DFT results

Task: estimate the EV93 result for CsCaCO3F [P-6m2].
Answer: calculated E_g 5.05 eV

Task: estimate the SevenNet-l3i5 (machine-learned potential) result for AgAu2CuIn2 [P-4m2] (remark: without LO-TO splitting).
Answer: highest-frequency Γ mode without LO–TO splitting 136 1/cm